We ran DFT-PBE on the chalcopyrite copper gallium diselenide(110) surface (space group I-42d, No. 122) (d_slab = 6.0 Å) and found that its ionization potential is 5.33 eV.

When a 2D sheet of Ge₂Sb₄SeTe₇ (space group Cm, No. 8) (1-layer) is calculated with rev-vdW-DF2 (remark: doubtful), the ionization potential is 4.79 eV.